At the DFT (PBEsol) level, Ge2NiPt in P2_1/m, #11 shows a unit-cell edge length a of 5.445 Å, a lattice constant b of 3.595 Å, a lattice parameter c of 6.005 Å, a density ρ of 11.27 g/cc, a ⟨dNN⟩ of 2.390 Å and a conventional unit cell angle β of 90.09 deg. At the DFT (PBEsol) level, N2NbV in P3m1, #156 shows a unit-cell edge length a of 3.069 Å, a lattice parameter c of 5.690 Å, a density ρ of 6.147 g/cc, a ⟨dNN⟩ of 1.892 Å and a shortest interatomic contact of 1.822 Å.